{"compound": "rock-salt zirconium mononitride", "system": "face: (1 1 1), rich: N", "method": "DFT (r2SCAN)", "surface energy of the lowest termination of (111) where N is richest [J/m²]": 1.22, "work function of the lowest termination of (111) where N is richest [eV]": 5.94}